Calculated properties

HSE06@PBE gives a free-standing 2D crystal of SrPbBr2I2 (space group C2/m) (2L) an ionization potential of 7.12 eV.
DFT-LDA predicts that a neutral Sn vacancy in Sn2Si3Ge5 (space group Cm) (30-atom cell, from the pure elements) (remark: doubtful: it includes the strain energy of another functional's geometry) has a formation energy of 2.65 eV.
DFT (PBEsol) gives a free-standing 2D crystal of hafnium zirconium tantalum sulfide (HfZr2TaS8) (remark: doubtful) a density of states within about 0.4 eV of the Fermi level of 0.288 states/eV per atom.
DFT (PBE) gives the (010) ordered Hf0.5Ti0.5Si2 surface (space group Amm2) (7.2 Å thick) a surface energy of 1.90 J/m2.